Crystal & System & Functional & Remark & NQCC C_Q for ¹⁷O [MHz] \\
\hline
amorphous InGaZnO4 of low density (5.53 g/cm³) & O atom (bonded to 1 Ga and 2 Zn; 3.68 Å from the defect) at interstitial H (charge -1; as a hydroxyl; nearest metals Ga at 2.3 Å, Zn at 2.4 Å, Zn at 2.7 Å, Ga at 2.8 Å and In at 2.9 Å) & LAK on r2SCAN geometries & such values missed their lab check; a learned potential made the glass; metals trap two of the electrons, and in HSE06 such forms are almost never as stable as charge +1 & 5.27 \\